Computed values

tetragonal Ba3YZn4 (space group #123); DFT-r2SCAN; states at the Fermi level: 0.62 per eV per atom
tetragonal Sr2Bi (space group #139); r2SCAN+rVV10; elastic constant (C11): 50.6 GPa; elastic constant (C12): 11.5 GPa; elastic constant (C13): 14.4 GPa; elastic constant (C33): 77.5 GPa; elastic constant (C44): 18.6 GPa; elastic constant (C66): 24.7 GPa
TmNi4In (space group F-43m); DFT-r2SCAN; electrons per atom (filled shells, In 5p): 2.3; band centre from the Fermi level (filled shells, In 5p): -3.74 eV
hexagonal RhIn6Bi2 (space group #189); r2SCAN+rVV10; wavelength (dip in reflectance): 420 nm; reflectance (dip in reflectance): 65 %
orthorhombic Mg6Sn5Bi (space group #71); DFT-r2SCAN; energy of formation: -0.07 eV per atom
hexagonal Zr3Ni2Cu4 (space group #189); DFT-r2SCAN; bulk modulus: 150 GPa
SrIr2Ga2 (space group Fddd); DFT-r2SCAN; energy of formation: -0.67 eV per atom
SrCa2RhO5 (space group Immm); DFT-r2SCAN; energy above hull: 39 meV/atom; cohesive energy: 5.29 eV/atom; density: 4.87 g/cm³
Li3Ce3PaSe8 (space group R-3m); r2SCAN+rVV10 shifted to the HSE06 gap; computed onset above band gap: 0.13 eV; onset of direct absorption at 10 per μm: 3.90 eV; direct absorption at 589 nm: 6.0 per μm; efficiency of an ideal solar cell 0.5 μm thick by direct absorption: 23.9 %
tetragonal Ba2Ga4SnGe3 (space group #115); DFT-r2SCAN; interband ε2 (3 eV): 20; interband ε2 (5 eV): 6.1
tetragonal Y5MgZn4 (space group #123); DFT-r2SCAN; resistivity times mean free path along worst axis: 22.7 ×10⁻¹⁶ Ω m²
Na2NpN3 (space group C2/m); DFT-r2SCAN; field gradient Vzz (Np): 50.2 ×10²¹ V/m²; field gradient's asymmetry (Np): 0.61
monoclinic Ba6Ag2O (space group #14); DFT-r2SCAN; elastic constant (C44): 11.2 GPa; elastic constant (C55): 5.4 GPa; elastic constant (C66): 8.1 GPa; elastic constant (C15): -1.5 GPa; elastic constant (C25): -1.7 GPa; elastic constant (C35): 0.5 GPa
TbHICl (space group R3m); DFT-HSE06 (remark: 4f levels left out); computed least direct gap: 4.40 eV; computed band gap with spin-orbit coupling: 3.96 eV; computed least direct gap with spin-orbit coupling: 4.07 eV
tetragonal MoPd3Cu2 (space group #123); DFT-r2SCAN; bulk modulus: 196 GPa
orthorhombic Rb5LaO4 (space group #59); r2SCAN+rVV10; volume: 25.8 Å³ per atom